Crystal & Space group & Case & Functional & Remark & Result \\
\hline
AgCuAlGaSe$_4$ & Pm & - & revTPSS & - & ΔH$_{mix}$ relative to AgCuAl$_2$Se$_4$ (Amm2) and AgCuGa$_2$Se$_4$ (Amm2) 0.779 meV atom⁻¹ \\
BaSr$_2$O$_3$ & Immm & (100) surface plane, 3.7 Å thick layer & r2SCAN+D4 & - & ionisation energy 3.16 eV \\
WMo$_2$Ge$_6$ & Immm & - & r2SCAN+SOC & doubtful: it includes the strain energy of another functional's geometry & E$_f$ -0.02 eV per atom \\
LaZnAs$_2$ & - & thin (100)-oriented layer, around 8 Å in thickness, indices relative to the ordered structure's axes, outermost Zn exchanged for Cd & HSE06 hybrid DFT & - & computed energy band gap 0.00 eV \\
ordered Mg$_{0.125}$Cd$_{0.125}$Zn$_{0.75}$Se & P-4m2 & neutral missing Se atom (next to 1 Cd and 3 Zn), calculated in a cell of 32 atoms & B3PW91 & - & computed maximum bandgap in the neighbourhood of the Fermi energy 2.732 eV; computed gap between the highest occupied and lowest unoccupied levels 2.732 eV \\
CaRh$_2$Ge$_2$ & I4/mmm & - & rev-vdW-DF2 & - & average DOS within approximately ±0.4 eV of the Fermi level 0.347 states/eV per atom \\
CaAu$_2$In$_2$ & P-1 & - & DFT (PBEsol) & - & average DOS within approximately ±0.4 eV of the Fermi level 0.302 states/eV per atom \\
MgZn$_2$S$_2$Se & Imm2 & (010) surface plane, 11.8 Å thick layer & DFT (PBEsol) & - & conduction band minimum below the vacuum level 3.81 eV \\
Ba2LaRhO6 & Fm-3m & (110) surface, 9.0 Å film & HSE06 hybrid DFT & - & workfunction 4.31 eV \\
NiAs-type AlAs & - & - & revTPSS & - & average DOS within approximately ±0.4 eV of the Fermi level 0.209 states/eV per atom \\
RbNaTlBi & R3m & (11-20) surface plane, 10.6 Å thick layer & DFT-LDA & - & conduction band minimum below the vacuum level 2.18 eV \\
HfPt$_4$S$_4$Se$_6$ & Cm & I-on-Se substitution (site 3 of 6), 1/12 substitution & r2SCAN+D3(BJ) & - & lattice parameter a 31.08 Å; cell length b 3.648 Å; c-axis length 5.817 Å; ⟨d⟩ from the doped site to its 3 NNs 2.846 Å; relative variation of the volume per atom 1.930 % \\
Fe$_4$CoPt$_3$ & I4/mmm & (100) surface plane, 5.6 Å thick layer & PET-OMat-S (machine-learned potential) & - & surface energy per unit area 2.22 J/m^2 \\
V$_2$Ni$_3$ & Cmcm & - & MEAM (force field) & - & volume 12.5 Å^3/atom \\
V6Mo & R-3 & (11-20) surface, 5.6 Å film & HSE06 hybrid DFT & - & average DOS within approximately ±0.2 eV of the Fermi level 0.860 states/eV per atom \\
CsGaBiH & P3m1 & (11-20) surface plane, 9.1 Å thick layer & DFT (PBEsol) & - & film thickness t from the outermost nuclear positions 9.000 Å; separation of the closest pair of atoms 1.611 Å \\
Cu$_9$ZnGa$_2$ & P4/mmm & neutral H interstitial, calculated in a cell of 48 atoms & HSE06 hybrid DFT & - & average DOS within approximately ±0.4 eV of the Fermi level 0.207 states/eV per atom \\
Ni$_8$InSn$_2$ & Immm & (001) surface plane, 10.9 Å thick layer & r2SCAN meta-GGA & - & average DOS within approximately ±0.2 eV of the Fermi level 0.941 states/eV per atom \\
TaMo$_2$B$_2$ & P4/mbm & Al-on-B substitution, 1/12 substitution & r2SCAN meta-GGA & - & lattice parameter a 6.167 Å; c-axis length 3.191 Å; mean separation between the doped site and its nearest neighbour (NN) 2.131 Å; relative variation of the volume per atom 2.746 % \\
InSiS$_3$ & C2/m & freestanding sheet, 2-layer stack & DFT-LDA & - & ionisation energy 6.11 eV \\
BaCa$_2$MgSi$_2$O$_8$ & P-3 & S-on-O substitution (4-fold site), 4.17% S doping & GW (G0W0 from r2SCAN) & - & computed maximum bandgap in the neighbourhood of the Fermi energy 6.900 eV; computed gap between the highest occupied and lowest unoccupied levels 6.900 eV \\
NiTi & P2$_1$/m & (001) surface plane, 13.9 Å thick layer & r2SCAN+rVV10 & - & workfunction 4.11 eV \\
Ni4Al & I4/m & (001) surface, 3.5 Å film & HSE06 hybrid DFT & - & computed energy band gap 0.00 eV \\
MgTaRh2 & P4/mmm & - & PBEsol+SOC & - & average DOS within approximately ±0.2 eV of the Fermi level 0.745 states/eV per atom; Fermi velocity averaged over the Fermi surface 3.744 10⁵ m/s; isotropic shear modulus μ (Hill approximation) 55.74 GPa; Young's modulus E in the Hill approximation 146.4 GPa; elastic constant C$_{11}$ 186.7 GPa; elastic constant C$_{12}$ 90.65 GPa \\
Heusler MnCo$_2$Si & Fm-3m & Ga-on-Si substitution, 1/8 substitution & r2SCAN+rVV10 & - & average DOS within approximately ±0.4 eV of the Fermi level 0.330 states/eV per atom; degree of spin polarisation around E$_F$ 79.63 %; total spin moment per cell 39.01 μB; highest spin moment of any atom 3.134 μB \\
Cd$_5$ZnSe$_5$Te & Pmm2 & neutral missing Cd atom (site 3 of 5), calculated in a cell of 24 atoms & optB88-vdW & - & computed maximum bandgap in the neighbourhood of the Fermi energy 0.791 eV; computed gap between the highest occupied and lowest unoccupied levels 0.791 eV \\
K2TlVSe4 & I-42m & - & PET-MAD-S 1.6 (machine-learned potential) & - & volume 30.5 Å^3/atom \\
LaNiSb & P63/mmc & (11-20) surface, 10.9 Å film & r2SCAN meta-GGA & - & mean nearest-neighbour distance 2.695 Å; film thickness t from the outermost nuclear positions 9.179 Å; separation of the closest pair of atoms 2.457 Å \\
PbO$_2$ & Pnma & Pt-on-Pb substitution, 1/8 substitution & r2SCAN meta-GGA & - & lattice parameter a 8.171 Å; cell length b 3.443 Å; c-axis length 5.613 Å; ⟨d⟩ from the doped site to its 7 NNs 2.173 Å; relative variation of the volume per atom -1.875 % \\
AlB$_2$P$_3$ & P6$_3$mc & Ge-on-B substitution (site 2 of 2), 1/16 substitution & DFT-LDA & doubtful: it includes the strain energy of another functional's geometry & substitution energy 1.55 eV \\
CoPt$_3$Se$_8$ & R-3m & - & TPSS & - & average DOS within approximately ±0.4 eV of the Fermi level 0.383 states/eV per atom \\
MgRuIrGe & F-43m & (110) surface, 4.3 Å film & DFT-LDA & doubtful: it includes the strain energy of another functional's geometry & surface energy per unit area 1.97 J/m^2 \\